{"compound": "Hf2Zn3", "space_group": "Cmcm", "method": "DFT-r2SCAN", "bare intraband plasma frequency ħω_p [eV]": 3.90, "lowest principal unscreened plasma frequency [eV]": 2.37, "lowest plasmon energy [eV]": 16.30, "localised surface plasmon Q factor (−ε1/ε2) for 633 nm light": 0.08, "solar absorptance of an opaque sample [%]": 46, "VLT (10 nm film) [%]": 36}
{"compound": "B2 ScCu", "space_group": "Pm3̄m", "method": "DFT-r2SCAN", "shortest Sc–Cu bond length [Å]": 2.80}